* NiAs-type PtSn (No. 194), shear strain of +1.2% between the [11-20] and [1-100] directions: MS-PBEl N(E) within ~0.2 eV of EF 0.350 states/eV per atom, average band velocity magnitude at EF 10.09 10⁵ m/s, strain energy per atom 0.012 meV/atom, shear stress σs 0.109 GPa
* PbTaNO2 (No. 74): GGA-PBEsol computed energy band gap 0.82 eV